Simulation summary

zirconium monosulfide (P4/nmm) | SOGGA | calculated energy band gap 0.00 eV [experiment: ZrS (NaCl type, Fm-3m): band gap 0 eV (a metal, no gap)]
SrInAlTe4 (P4/nbm), (100) face, 4.1 Å thin film | HSE12 | calculated energy band gap 2.76 eV
L21 TiPd2Sn, (110) face, 9.0 Å thin film | DFT-PBEsol | calculated energy band gap 0.00 eV
InAl3As2Sb2 (P3m1), (11-20) face, 8.5 Å thin film | HSE03 | calculated energy band gap 1.57 eV